Calculated properties

SrCa₅Pt₃Li₃ (Cm, #8) by GGA-PBEsol => volume 27.6 Å³/atom
Sc₆SeS₅ (C2/m, #12), oxygen-for-sulfur substitution (OS) (site 2 of 3), 1/20 substitution by r²SCAN+D3(BJ) => density of states within about 0.4 eV of the Fermi level 0.510 states/eV per atom
Pt₅TlP (P4/mmm, #123), neutral thallium-on-phosphorus antisite defect (TlP), simulation box of 28 atoms by HISS => density of states within about 0.4 eV of the Fermi level 0.223 states/eV per atom
AgHg₂GaSeS₃ (Cm, #8) by r²SCAN => volume 24.6 Å³/atom
NaAgV₂O₄F₄ (P2/c, #13), molybdenum-for-vanadium substitution (Mo_{V}), 1/8 substitution by r²SCAN+D3(BJ) => calculated gap between filled and empty levels 0.717 eV
Ti₆Fe₂CoIr₃ (I4mm, #107) by PET-OMat-S (machine-learned potential) => bulk modulus 179 GPa
ordered Ba₀.₅Sr₁.₅Zn (P4mm, #99), zirconium-for-strontium substitution (ZrSr) (13-fold site), 1/12 substitution by r²SCAN+SOC => substitution energy 1.21 eV
LaAgAsF, film, in (100) orientation,, ~8 Å thick, indexed on the ordered crystal's axes by HSE => calculated smallest direct gap 0.315 eV
Cs₂KLi₃Se₃O₁₂ (Imm2, #44) by GGA-PBEsol => volume 19.0 Å³/atom
ZrTl₂Ga (Fmmm, #69) by GGA-PBEsol => bulk modulus 85 GPa
WMoRuNi (Pmmm, #47) by r²SCAN+rVV10 => density of states within about 0.4 eV of the Fermi level 0.597 states/eV per atom
BaCaCuAl (R3m, #160), nickel-for-aluminum substitution (NiAl), 1/7 substitution by r²SCAN => substitution energy 0.52 eV
Zr3TaSe7Te (Cm) by r²SCAN+rVV10 => density of states within about 0.4 eV of the Fermi level 0.317 states/eV per atom
ScHfPd₆ (P6₃/mmc, #194), neutral hafnium monovacancy (VHf), simulation box of 32 atoms by MS0 => density of states within about 0.4 eV of the Fermi level 0.704 states/eV per atom
Mg₂Ni₃Si Laves phase, neutral silicon-on-nickel antisite defect (SiNi), simulation box of 24 atoms by WC => density of states within about 0.4 eV of the Fermi level 0.451 states/eV per atom
W2SeTe3 (Cm), sheet, 1 layer by MVS (remark: doubtful) => ionization potential 4.91 eV
TaVW4 (P4/mmm), (110) surface, 8.9 Å film by HSE12+SOC => work function 4.88 eV
MgO (Fm-3m), Nb substituting for Mg, 3.7% Nb by AM05 => net spin moment of the cell 3 μB, largest spin moment on one atom 2.202 μB
W₃Cr (110) (Fm3̄m, #225), 6.5 Å slab by r²SCAN => surface energy 3.53 J/m2
Ba₃O₂ (110) (I4₁md, #109), 5.5 Å slab by HSE => calculated band gap 0.00 eV
CaZr3N4 (P63/mmc) by r²SCAN => density of states within about 0.4 eV of the Fermi level 0.250 states/eV per atom
Sr₄SnPbS₆ (C2, #5) by DFT-LDA => volume 25.3 Å³/atom
ScHfZn₂ (Fm3̄m, #225) by GGA-PBEsol => density of states within about 0.2 eV of the Fermi level 0.907 states/eV per atom, mean Fermi velocity 2.535 10⁵ m/s, shear modulus (Hill average) 48.98 GPa, Young's modulus (Hill average) 127.0 GPa, elastic constant C11 134.2 GPa, elastic constant C12 88.77 GPa
Sc₂Pt₂In (P4/mbm, #127), neutral scandium monovacancy (VSc), pure-element reservoirs, 30-atom supercell by MACE-MPA-0 (machine-learned potential) => formation energy 3.54 eV